Relaxed structures from a DFT study of a Si dangling bond (backed by three O) near the interface of SiO2 on Si0.5Ge0.5(001) strained to Si

They can include metastable forms and reference structures, such as a clean host or a free molecule. Learned potentials proposed many of the starting structures, and made any amorphous part.

A reaction's end (FGe44H7O70Si89), relaxed in r2SCAN:
211
Lattice="10.8886 0 0 0 10.8886 0 0.5626 0.159 30.5215" pbc="T T T"
O 2.904 8.169 0.126
O 8.41 2.694 0.278
Si 4.391 4.152 0.617
Si 1.72 7.106 0.577
Si 3.986 9.319 0.635
Si 1.279 1.232 0.654
Si 7.318 1.56 0.77
Si 7.479 7.346 0.801
Si 9.106 9.101 0.782
Si 9.463 3.811 0.88
Si 2.804 5.402 1.867
Ge 0.143 8.236 1.95
Si 2.811 10.897 1.949
Ge 5.718 2.801 2.031
Si 8.307 5.503 2.028
Ge 5.611 8.219 1.999
Si 8.271 10.829 2.147
Ge 0.117 2.621 2.18
Ge 4.211 1.39 3.341
Ge 4.198 6.751 3.333
Si 1.538 4.082 3.392
Ge 9.723 6.803 3.436
Si 1.501 9.568 3.403
Si 7.01 4.154 3.479
Si 6.876 9.559 3.513
Ge 9.623 1.271 3.574
Si 2.869 8.184 4.74
Si 2.895 2.769 4.786
Ge 5.554 5.425 4.848
Si 8.315 8.2 4.807
Si 8.316 2.765 4.863
Ge 0.174 5.395 4.851
Ge 0.157 10.807 4.925
Ge 5.517 10.907 4.875
Ge 1.554 1.385 6.222
Si 4.194 4.079 6.249
Ge 1.567 6.821 6.215
Ge 6.978 6.825 6.226
Si 4.148 9.513 6.222
Ge 6.957 1.396 6.253
Si 9.663 4.071 6.26
Si 9.622 9.49 6.279
Si 2.868 5.426 7.644
Si 8.302 5.41 7.625
Ge 0.15 8.169 7.649
Ge 5.577 8.216 7.632
Si 2.837 10.856 7.632
Si 8.29 10.869 7.645
Ge 0.161 2.744 7.663
Ge 5.585 2.772 7.669
Ge 4.18 1.356 9.023
Ge 9.649 6.767 9.038
Ge 9.635 1.352 9.066
Si 1.547 4.083 9.055
Si 6.986 4.098 9.066
Ge 4.206 6.811 9.06
Si 1.511 9.53 9.053
Si 6.95 9.549 9.054
Si 2.887 2.747 10.449
Si 8.299 8.171 10.398
Si 8.308 2.756 10.475
Ge 5.604 5.421 10.476
Ge 11.034 5.382 10.458
Si 2.857 8.21 10.454
Ge 11.023 10.845 10.48
Ge 5.554 10.89 10.452
Ge 1.542 6.78 11.847
Si 9.596 9.482 11.82
Ge 1.561 1.359 11.857
Ge 6.916 1.403 11.877
Si 4.222 4.073 11.869
Si 9.665 4.066 11.889
Ge 7.008 6.816 11.873
Si 4.172 9.571 11.861
Ge 10.96 8.116 13.21
Ge 5.587 8.245 13.206
Si 8.22 10.805 13.177
Ge 11.07 2.727 13.27
Si 2.911 5.414 13.258
Si 8.342 5.416 13.29
Si 2.865 10.889 13.325
Ge 5.563 2.795 13.373
Ge 9.605 1.245 14.507
Ge 4.269 6.849 14.629
Si 1.459 9.441 14.556
Si 1.594 4.076 14.658
Si 7.022 4.146 14.745
Si 6.917 9.538 14.676
Ge 4.175 1.396 14.823
Ge 9.646 6.777 14.763
Si 10.937 10.717 15.864
Si 8.376 2.656 15.969
Si 2.802 8.167 15.971
Ge 11.131 5.384 16.098
Ge 5.818 5.706 16.123
Si 8.271 8.233 16.084
Si 3.027 2.994 16.22
Ge 5.62 10.888 16.177
O 1.087 0.885 16.567
Si 10.083 3.603 17.25
Si 7.32 1.161 17.423
Si 4.236 4.598 17.363
Si 1.833 6.578 17.4
Si 3.981 9.603 17.357
Si 9.444 9.748 17.376
Si 0.81 1.996 17.714
O 2.304 2.649 17.712
Ge 6.952 7.174 17.775
O 3.071 5.631 17.916
O 8.417 10.924 17.919
H 3.069 10.552 18.057
O 5.018 3.967 18.647
H 9.659 3.99 18.608
O 6.812 1.999 18.73
O 1.117 7.202 18.726
O 10.002 8.956 18.706
Si 5.346 8.547 18.877
O 11.234 1.189 19.039
Si 6.329 3.395 19.39
O 7.554 4.468 19.425
O 9.602 6.405 19.476
Si 10.642 7.66 19.452
Si 8.019 6.02 19.66
O 5.958 9.831 19.727
O 4.751 7.521 20.021
Si 10.934 1.215 20.621
O 5.866 3.095 20.894
O 9.341 1.155 20.971
O 11.046 8.121 20.952
O 0.677 2.58 21.181
Si 5.654 10.392 21.221
O 4.66 0.772 21.276
O 7.753 6.312 21.253
O 0.715 10.761 21.252
O 3.27 2.95 21.494
Si 4.559 7.66 21.627
Si 4.727 2.325 21.734
O 7.048 10.881 21.85
O 1.603 4.947 21.875
Si 10.942 9.428 21.897
O 3.029 7.271 21.977
O 4.94 9.184 22.046
Si 8.604 0.252 22.11
Si 1.799 3.331 22.054
O 9.365 9.712 22.16
O 5.508 6.649 22.446
Si 7 6.088 22.677
Si 2.33 6.063 22.792
O 6.969 4.53 23.14
O 5.203 2.499 23.275
O 0.8 9.156 23.301
O 8.751 0.998 23.529
O 1.571 2.822 23.573
O 3.481 5.255 23.594
O 1.316 6.656 23.894
O 7.66 6.936 23.889
Si 6.19 3.481 24.11
H 1.949 3.326 24.303
Si 0.64 8.015 24.432
O 9.986 7.718 24.694
Si 8.114 1.218 24.991
O 7.202 2.556 24.963
Si 3.918 5.146 25.136
O 5.31 4.34 25.168
Si 8.567 7.192 25.202
O 7.237 10.791 25.398
H 2.322 0.276 25.679
O 2.699 4.292 25.798
O 4.08 6.606 25.796
O 1.32 8.518 25.791
O 9.36 1.466 25.995
O 8.748 5.796 26.02
O 7.962 8.345 26.172
O 5.452 8.865 26.248
Si 6.916 9.562 26.42
O 2.758 10.679 26.384
O 0.814 2.667 26.681
Si 4.56 7.679 26.916
Si 2.038 9.322 26.981
Si 10.193 2.228 27.146
Si 2.081 3.581 27.113
O 9.409 3.61 27.506
Si 9.023 5.195 27.502
O 3.236 8.383 27.549
O 3.25 2.656 27.727
H 3.113 0.467 27.914
O 5.407 4.157 27.923
O 7.01 10.204 27.905
O 5.429 6.841 28.009
O 0.934 9.768 28.073
O 1.683 4.733 28.156
O 10.265 6.034 28.156
O 10.376 1.143 28.34
O 5.482 1.467 28.284
O 7.672 5.407 28.361
Si 4.657 2.837 28.51
Si 6.079 5.475 28.605
F 3.122 0.265 28.841
Si 6.273 0.24 29.012
Si 0.631 5.548 29.072
Si 10.968 10.708 29.088
O 9.819 9.75 29.721
O 1.461 6.755 29.757
O 7.371 0.958 29.946
H 7.739 7.295 29.889
O 5.329 10.152 29.888
O 4.41 3.163 30.081
H 2.337 2.334 30.173
O 10.921 4.54 30.166
O 5.776 5.401 30.203
O 0.88 0.306 30.404

A reaction's end (FGe44H7O70Si89), relaxed in r2SCAN:
211
Lattice="10.8886 0 0 0 10.8886 0 0.5626 0.159 30.5215" pbc="T T T"
O 2.863 8.156 0.126
O 8.386 2.661 0.261
Si 4.397 4.14 0.642
Si 1.691 7.082 0.584
Si 3.935 9.317 0.619
Si 1.31 1.239 0.718
Si 7.287 1.539 0.772
Si 9.453 3.779 0.845
Si 7.497 7.34 0.77
Si 9.128 9.095 0.762
Si 2.801 5.395 1.873
Ge 5.618 8.229 1.945
Si 8.314 5.489 2.002
Ge 0.139 8.226 1.964
Si 2.81 10.871 2.001
Ge 5.722 2.793 2.056
Si 8.28 10.819 2.129
Ge 0.115 2.642 2.187
Ge 4.207 6.763 3.31
Ge 4.218 1.381 3.361
Si 1.539 4.089 3.407
Ge 9.716 6.786 3.433
Si 1.492 9.547 3.432
Si 7.024 4.154 3.479
Si 6.877 9.551 3.491
Ge 9.628 1.264 3.562
Si 2.879 8.173 4.747
Si 2.894 2.763 4.793
Ge 5.56 5.433 4.835
Si 8.309 8.19 4.797
Si 8.327 2.761 4.861
Ge 0.175 5.397 4.861
Ge 0.152 10.806 4.932
Ge 5.532 10.896 4.877
Ge 1.555 1.38 6.229
Si 4.201 4.082 6.241
Ge 1.574 6.816 6.222
Ge 6.98 6.822 6.227
Si 4.158 9.508 6.224
Ge 6.968 1.392 6.252
Si 9.669 4.064 6.264
Si 9.616 9.483 6.275
Si 2.876 5.421 7.647
Si 8.306 5.407 7.625
Ge 0.155 8.17 7.648
Ge 5.583 8.212 7.636
Si 2.845 10.852 7.633
Si 8.295 10.864 7.648
Ge 0.167 2.741 7.67
Ge 5.592 2.773 7.662
Ge 4.189 1.357 9.02
Ge 9.656 6.765 9.037
Ge 9.642 1.347 9.069
Si 1.555 4.08 9.059
Si 6.992 4.095 9.065
Ge 4.212 6.808 9.063
Si 1.517 9.529 9.053
Si 6.955 9.547 9.057
Si 8.307 8.169 10.399
Si 2.896 2.745 10.451
Si 8.315 2.755 10.476
Ge 5.612 5.42 10.477
Ge 11.042 5.382 10.459
Si 2.864 8.209 10.455
Ge 11.032 10.844 10.483
Ge 5.561 10.892 10.453
Ge 1.55 6.78 11.849
Si 9.604 9.48 11.821
Ge 1.571 1.359 11.86
Ge 6.925 1.403 11.879
Si 4.231 4.072 11.871
Si 9.673 4.066 11.889
Ge 7.016 6.816 11.874
Si 4.179 9.572 11.862
Ge 10.968 8.116 13.212
Ge 5.598 8.248 13.206
Si 8.231 10.806 13.178
Ge 11.08 2.728 13.272
Si 2.92 5.413 13.259
Si 8.352 5.416 13.292
Si 2.875 10.889 13.327
Ge 5.573 2.797 13.375
Ge 9.616 1.246 14.509
Ge 4.28 6.85 14.627
Si 1.466 9.443 14.557
Si 1.603 4.077 14.661
Si 7.032 4.146 14.747
Si 6.929 9.54 14.678
Ge 4.185 1.398 14.825
Ge 9.657 6.777 14.765
Si 10.948 10.719 15.87
Si 8.389 2.658 15.972
Si 2.809 8.165 15.966
Ge 11.141 5.384 16.102
Ge 5.831 5.709 16.122
Si 8.286 8.236 16.085
Si 3.037 2.995 16.223
Ge 5.632 10.892 16.178
O 1.096 0.886 16.576
Si 10.094 3.603 17.257
Si 3.989 9.603 17.345
Si 7.331 1.165 17.427
Si 4.248 4.602 17.361
Si 1.843 6.581 17.402
Si 9.456 9.75 17.382
Si 0.823 1.996 17.727
O 2.316 2.651 17.715
Ge 6.971 7.174 17.774
O 3.083 5.634 17.914
O 8.429 10.928 17.922
H 3.079 10.549 18.052
O 5.037 3.973 18.64
H 9.663 3.998 18.61
O 6.831 2.009 18.734
O 1.13 7.208 18.726
O 10.015 8.961 18.712
Si 5.36 8.55 18.858
O 0.367 1.189 19.056
Si 6.346 3.407 19.39
O 7.569 4.48 19.433
O 9.619 6.416 19.49
Si 10.661 7.67 19.463
Si 8.035 6.031 19.674
O 5.972 9.854 19.683
O 4.769 7.527 20.003
Si 10.956 1.229 20.64
O 5.875 3.111 20.892
O 9.362 1.169 20.988
O 11.076 8.135 20.958
O 0.695 2.602 21.181
Si 5.668 10.412 21.176
O 4.668 0.79 21.255
O 7.769 6.326 21.266
O 0.731 10.774 21.281
O 3.281 2.981 21.506
Si 4.558 7.661 21.61
Si 4.734 2.341 21.729
O 7.059 10.893 21.82
O 3.032 7.233 21.927
Si 10.953 9.434 21.914
O 1.59 4.957 21.964
O 4.955 9.198 21.988
Si 8.614 0.248 22.106
Si 1.807 3.34 22.085
O 9.369 9.705 22.143
O 5.514 6.665 22.436
Si 7.001 6.102 22.685
Si 2.358 6.082 22.843
O 6.98 4.54 23.137
O 5.226 2.494 23.267
O 0.8 9.17 23.325
O 8.754 0.956 23.544
O 1.576 2.767 23.575
O 3.516 5.262 23.625
H 3.081 9.61 23.745
O 7.627 6.954 23.915
O 1.398 6.708 23.976
Si 6.213 3.477 24.102
H 2.008 3.183 24.329
O 3.467 8.938 24.316
Si 0.651 8.042 24.482
H 4.355 9.257 24.509
O 9.992 7.665 24.633
O 7.227 2.546 24.947
Si 8.115 1.196 25
O 5.347 4.318 25.178
Si 3.938 5.096 25.166
Si 8.58 7.193 25.201
O 7.217 10.783 25.42
O 2.751 4.184 25.803
O 4.08 6.522 25.887
O 1.143 8.597 25.908
O 9.34 1.429 26.026
O 8.735 5.797 26.024
O 8.025 8.365 26.191
O 5.499 8.801 26.214
F 2.683 10.701 26.325
Si 6.938 9.543 26.439
O 0.769 2.682 26.677
Si 4.558 7.663 26.92
Si 2.06 9.395 26.957
Si 2.052 3.555 27.119
Si 10.168 2.226 27.156
O 9.361 3.599 27.506
Si 8.979 5.181 27.504
O 3.255 8.437 27.497
O 3.146 2.626 27.854
O 5.294 4.187 27.935
O 6.946 10.181 27.932
O 1.647 4.78 28.084
O 5.409 6.877 28.068
O 10.199 6.024 28.195
O 1.122 9.926 28.157
O 5.423 1.477 28.258
O 7.611 5.374 28.338
O 10.362 1.17 28.378
Si 4.595 2.84 28.529
Si 6.028 5.477 28.616
Si 6.181 0.244 29
Si 0.6 5.531 29.055
Si 11.012 10.76 29.114
O 9.887 9.745 29.705
O 1.418 6.728 29.776
O 5.111 10.221 29.811
H 7.765 7.275 29.859
O 7.266 0.914 29.985
O 4.443 3.133 30.119
O 10.931 4.467 30.125
H 2.442 2.263 30.209
O 5.769 5.392 30.222
O 0.9 0.344 30.446

A reaction's end (FGe44H7O70Si89), relaxed in r2SCAN:
211
Lattice="10.8886 0 0 0 10.8886 0 0.5626 0.159 30.5215" pbc="T T T"
O 2.875 8.168 0.139
O 8.384 2.682 0.247
Si 4.403 4.154 0.624
Si 1.7 7.097 0.592
Si 3.946 9.329 0.63
Si 1.335 1.239 0.696
Si 9.154 9.115 0.737
Si 7.288 1.556 0.757
Si 9.453 3.794 0.838
Si 7.513 7.36 0.756
Si 2.803 5.398 1.864
Ge 5.631 8.233 1.942
Ge 5.727 2.811 2.047
Si 8.319 5.505 1.996
Ge 0.147 8.242 1.967
Si 2.822 10.886 2.006
Si 8.284 10.829 2.108
Ge 0.108 2.627 2.164
Ge 4.211 6.768 3.303
Ge 4.228 1.397 3.36
Si 1.537 4.08 3.387
Ge 9.72 6.799 3.429
Si 1.498 9.562 3.433
Si 7.027 4.169 3.473
Si 6.888 9.559 3.481
Ge 9.623 1.27 3.556
Si 2.883 8.18 4.741
Si 2.893 2.771 4.788
Ge 0.178 5.397 4.847
Ge 5.56 5.44 4.832
Si 8.313 8.198 4.795
Si 8.326 2.77 4.854
Ge 0.149 10.816 4.929
Ge 5.541 10.903 4.87
Ge 1.554 1.388 6.225
Ge 6.97 1.399 6.248
Si 4.199 4.089 6.238
Ge 1.575 6.819 6.212
Ge 6.98 6.83 6.223
Si 4.162 9.514 6.218
Si 9.67 4.071 6.258
Si 9.618 9.49 6.274
Si 2.875 5.426 7.644
Si 8.306 5.412 7.62
Ge 0.155 8.171 7.641
Ge 5.582 8.218 7.635
Si 2.845 10.856 7.627
Si 8.295 10.87 7.646
Ge 0.166 2.747 7.668
Ge 5.59 2.776 7.658
Ge 4.186 1.36 9.017
Ge 9.655 6.769 9.033
Si 1.516 9.53 9.048
Ge 9.64 1.352 9.069
Si 1.553 4.086 9.057
Si 6.989 4.099 9.061
Ge 4.21 6.812 9.062
Si 6.954 9.553 9.056
Si 2.893 2.748 10.449
Si 8.305 8.172 10.397
Si 8.31 2.758 10.474
Ge 5.608 5.421 10.475
Ge 11.037 5.385 10.457
Si 2.859 8.211 10.455
Ge 11.03 10.844 10.48
Ge 5.556 10.894 10.451
Si 9.601 9.482 11.822
Ge 1.567 1.36 11.857
Ge 6.918 1.406 11.878
Si 4.226 4.074 11.872
Si 9.668 4.068 11.888
Ge 1.544 6.782 11.85
Ge 7.012 6.818 11.872
Si 4.174 9.573 11.86
Ge 10.962 8.116 13.217
Ge 5.589 8.246 13.204
Si 8.223 10.806 13.177
Ge 11.075 2.73 13.269
Si 2.913 5.413 13.261
Si 8.345 5.417 13.291
Si 2.869 10.89 13.326
Ge 5.565 2.796 13.379
Ge 9.61 1.247 14.505
Ge 4.272 6.851 14.63
Si 1.463 9.443 14.56
Si 1.596 4.075 14.663
Si 7.025 4.148 14.747
Si 6.918 9.539 14.675
Ge 4.175 1.396 14.829
Ge 9.646 6.776 14.77
Si 10.937 10.717 15.864
Si 8.383 2.658 15.968
Si 2.807 8.168 15.975
Ge 11.132 5.38 16.105
Ge 5.817 5.705 16.126
Si 8.266 8.233 16.087
Si 3.023 2.99 16.232
Ge 5.621 10.886 16.181
O 1.083 0.882 16.577
Si 10.086 3.597 17.26
Si 7.322 1.164 17.419
Si 4.236 4.597 17.369
Si 1.834 6.58 17.403
Si 3.982 9.605 17.366
Si 9.442 9.749 17.373
Si 0.809 1.986 17.734
O 2.301 2.643 17.723
Ge 6.942 7.179 17.779
O 3.073 5.633 17.918
O 8.418 10.928 17.916
H 3.066 10.558 18.053
H 9.653 3.99 18.613
O 6.819 2.008 18.724
O 5.023 3.973 18.652
O 1.12 7.21 18.724
O 10.002 8.96 18.701
Si 5.338 8.549 18.897
O 11.233 1.17 19.055
Si 6.339 3.402 19.39
O 7.559 4.477 19.425
O 9.605 6.41 19.465
Si 10.644 7.667 19.453
Si 8.022 6.03 19.655
O 5.961 9.826 19.746
O 4.736 7.526 20.041
Si 10.952 1.197 20.645
O 5.886 3.096 20.896
O 11.04 8.126 20.95
O 9.364 1.131 21.015
O 0.692 2.574 21.177
O 7.753 6.338 21.243
Si 5.676 10.382 21.247
O 4.698 0.774 21.308
O 0.747 10.747 21.272
O 3.284 2.948 21.46
Si 4.553 7.66 21.65
Si 4.739 2.336 21.734
O 1.618 4.945 21.863
Si 10.982 9.414 21.93
O 7.083 10.832 21.875
Si 1.819 3.329 22.042
O 3.027 7.27 22.016
O 4.942 9.183 22.069
Si 8.632 0.234 22.163
O 9.416 9.71 22.242
O 5.514 6.652 22.461
Si 7.016 6.106 22.674
Si 2.321 6.05 22.811
O 6.998 4.545 23.125
O 5.191 2.543 23.278
O 0.881 9.077 23.29
O 8.732 1.003 23.572
O 1.606 2.82 23.557
O 3.478 5.241 23.604
O 1.296 6.603 23.925
O 7.684 6.956 23.881
Si 6.2 3.515 24.1
H 2.012 3.284 24.296
Si 0.665 7.992 24.463
O 9.998 7.755 24.731
Si 8.079 1.232 25.022
O 7.177 2.573 24.964
F 0.561 0.342 25.071
Si 3.928 5.141 25.142
H 1.489 0.363 25.214
O 5.353 4.398 25.16
Si 8.575 7.216 25.205
O 7.175 10.813 25.419
O 2.762 4.237 25.819
O 4.057 6.607 25.802
O 1.361 8.436 25.838
H 3.721 10.488 25.848
O 8.739 5.822 26.03
O 9.245 1.486 26.096
O 7.936 8.359 26.173
O 5.416 8.882 26.211
O 2.83 10.629 26.184
Si 6.89 9.569 26.423
O 0.773 2.727 26.661
Si 4.563 7.67 26.912
Si 2.121 9.346 26.927
Si 2.053 3.591 27.12
Si 10.178 2.253 27.154
O 9.405 3.64 27.531
Si 9.004 5.211 27.509
O 3.275 8.396 27.577
O 3.148 2.65 27.843
O 5.329 4.171 27.915
O 6.933 10.18 27.928
O 5.452 6.853 27.994
O 1.1 9.943 28.014
O 1.657 4.807 28.099
O 5.404 1.464 28.235
O 10.215 6.073 28.194
O 10.404 1.202 28.377
O 7.638 5.38 28.355
Si 4.602 2.842 28.513
Si 6.052 5.467 28.595
Si 6.179 0.251 28.995
Si 0.606 5.565 29.059
Si 11.059 10.767 29.055
O 9.944 9.761 29.681
O 1.423 6.76 29.781
H 7.769 7.291 29.848
O 5.116 10.235 29.822
O 7.265 0.941 29.965
O 4.468 3.137 30.102
O 10.929 4.504 30.128
H 2.467 2.32 30.238
O 5.756 5.412 30.195
O 1.028 0.311 30.351

A reaction's end (FGe44H7O70Si89), relaxed in r2SCAN:
211
Lattice="10.8886 0 0 0 10.8886 0 0.5626 0.159 30.5215" pbc="T T T"
O 2.868 8.161 0.139
O 8.379 2.672 0.246
Si 4.401 4.146 0.631
Si 1.695 7.088 0.591
Si 3.941 9.322 0.627
Si 1.328 1.238 0.703
Si 9.146 9.109 0.739
Si 7.284 1.546 0.757
Si 9.45 3.784 0.834
Si 7.506 7.354 0.753
Si 2.8 5.393 1.867
Ge 5.624 8.228 1.94
Ge 5.724 2.801 2.049
Si 8.315 5.498 1.99
Ge 0.141 8.235 1.964
Si 2.818 10.88 2.004
Si 8.279 10.823 2.111
Ge 0.102 2.625 2.169
Ge 4.205 6.764 3.304
Ge 4.222 1.39 3.36
Si 1.531 4.078 3.389
Ge 9.713 6.794 3.426
Si 1.492 9.557 3.43
Si 7.023 4.163 3.47
Si 6.88 9.553 3.481
Ge 9.617 1.265 3.558
Si 2.876 8.176 4.74
Si 2.887 2.766 4.787
Ge 0.171 5.394 4.847
Ge 5.556 5.435 4.83
Si 8.306 8.193 4.793
Si 8.32 2.766 4.854
Ge 0.144 10.81 4.928
Ge 5.533 10.898 4.87
Ge 1.548 1.384 6.224
Ge 6.962 1.396 6.247
Si 4.193 4.085 6.236
Ge 1.568 6.816 6.211
Ge 6.973 6.826 6.221
Si 4.154 9.511 6.218
Si 9.663 4.068 6.257
Si 9.61 9.486 6.271
Si 2.867 5.423 7.641
Si 8.298 5.409 7.619
Ge 0.147 8.168 7.639
Ge 5.575 8.214 7.633
Si 2.837 10.854 7.626
Si 8.287 10.867 7.643
Ge 0.158 2.744 7.666
Ge 5.581 2.773 7.656
Ge 4.178 1.358 9.016
Ge 9.646 6.767 9.031
Si 1.506 9.529 9.045
Ge 9.632 1.349 9.066
Si 1.545 4.084 9.054
Si 6.98 4.097 9.059
Ge 4.201 6.809 9.059
Si 6.946 9.55 9.053
Si 2.884 2.746 10.446
Si 2.849 8.21 10.45
Si 8.296 8.171 10.395
Ge 5.549 10.893 10.449
Si 8.301 2.756 10.471
Ge 5.599 5.419 10.473
Ge 11.029 5.384 10.454
Ge 11.02 10.842 10.478
Ge 1.534 6.782 11.846
Si 9.59 9.481 11.82
Ge 1.556 1.36 11.854
Ge 6.91 1.405 11.876
Si 4.217 4.072 11.869
Si 9.657 4.068 11.883
Ge 7.002 6.817 11.869
Si 4.163 9.573 11.855
Ge 10.952 8.116 13.213
Ge 5.578 8.246 13.199
Si 8.215 10.807 13.177
Ge 11.063 2.73 13.264
Si 2.903 5.414 13.255
Si 8.335 5.417 13.287
Si 2.859 10.889 13.322
Ge 5.557 2.794 13.376
Ge 9.6 1.251 14.506
Ge 4.262 6.85 14.625
Si 1.451 9.445 14.555
Si 1.584 4.078 14.654
Si 7.015 4.149 14.745
Si 6.903 9.541 14.671
Ge 4.166 1.393 14.825
Ge 9.635 6.776 14.764
Si 10.928 10.72 15.862
Si 8.367 2.658 15.97
Si 2.794 8.166 15.966
Ge 11.119 5.379 16.1
Ge 5.809 5.709 16.123
Si 8.25 8.233 16.076
Si 3.018 2.996 16.215
Ge 5.606 10.882 16.184
O 1.076 0.871 16.592
Si 10.075 3.595 17.255
Si 7.305 1.164 17.423
Si 4.227 4.598 17.36
Si 1.824 6.578 17.394
Si 3.964 9.596 17.367
Si 9.424 9.75 17.358
Si 0.808 1.994 17.73
O 2.298 2.653 17.707
Ge 6.931 7.185 17.775
O 3.064 5.633 17.912
O 8.407 10.93 17.913
H 3.048 10.549 18.054
O 5.005 3.964 18.645
H 9.65 3.984 18.611
O 6.802 2.002 18.733
O 1.111 7.212 18.715
O 9.988 8.955 18.681
Si 5.326 8.547 18.898
O 0.37 1.211 19.076
Si 6.321 3.402 19.388
O 7.544 4.476 19.406
O 9.594 6.398 19.432
Si 10.625 7.661 19.429
Si 8.012 6.026 19.642
O 5.93 9.842 19.732
O 4.76 7.517 20.055
Si 10.968 1.196 20.661
O 5.873 3.122 20.9
O 10.995 8.118 20.931
O 9.38 1.127 21.013
O 7.766 6.325 21.235
Si 5.68 10.389 21.243
O 4.714 0.788 21.333
O 0.699 2.557 21.25
O 0.756 10.727 21.253
O 3.288 2.94 21.537
Si 4.584 7.661 21.665
Si 4.761 2.346 21.769
O 7.104 10.813 21.838
O 1.635 4.964 21.874
Si 10.975 9.403 21.913
O 3.059 7.267 22.034
Si 1.822 3.352 22.077
O 4.952 9.191 22.069
Si 8.636 0.245 22.166
O 9.43 9.727 22.282
O 5.552 6.668 22.486
Si 7.055 6.115 22.683
Si 2.359 6.051 22.834
O 7.037 4.558 23.154
O 0.919 9.017 23.232
O 5.241 2.556 23.302
O 8.675 1.062 23.546
O 1.581 2.925 23.623
O 3.512 5.221 23.612
O 7.758 6.977 23.863
O 1.361 6.594 23.98
Si 6.238 3.531 24.134
H 1.38 10.918 24.19
H 2.058 3.378 24.333
H 0.796 1.41 24.377
O 0.601 0.475 24.532
Si 0.718 7.997 24.463
O 10.067 7.744 24.782
Si 8.086 1.24 25.029
O 7.201 2.597 25.024
O 5.385 4.424 25.182
Si 3.949 5.141 25.159
Si 8.617 7.229 25.212
O 7.198 10.815 25.422
O 2.787 4.213 25.82
O 4.034 6.604 25.822
O 1.444 8.581 25.767
O 8.745 5.824 26.029
O 9.299 1.472 26.063
O 7.983 8.38 26.167
O 5.462 8.83 26.203
F 2.909 10.646 26.346
Si 6.901 9.565 26.417
O 0.775 2.721 26.65
Si 4.566 7.675 26.916
Si 2.152 9.399 26.95
Si 2.059 3.579 27.121
Si 10.182 2.249 27.153
O 9.399 3.631 27.52
Si 8.997 5.205 27.507
O 3.283 8.416 27.58
O 3.137 2.636 27.86
O 5.313 4.164 27.923
O 6.933 10.177 27.924
O 5.43 6.842 28.012
O 1.098 9.936 28.036
O 1.65 4.803 28.084
O 5.405 1.463 28.249
O 10.207 6.061 28.2
O 7.627 5.37 28.344
O 10.402 1.202 28.379
Si 4.595 2.831 28.524
Si 6.042 5.459 28.599
Si 6.176 0.24 28.992
Si 0.604 5.551 29.057
Si 11.049 10.767 29.065
O 9.932 9.761 29.685
O 1.421 6.744 29.782
H 7.762 7.286 29.845
O 5.112 10.222 29.818
O 7.263 0.922 29.97
O 4.457 3.13 30.113
O 10.932 4.482 30.122
H 2.455 2.316 30.239
O 5.762 5.397 30.203
O 1.01 0.312 30.366
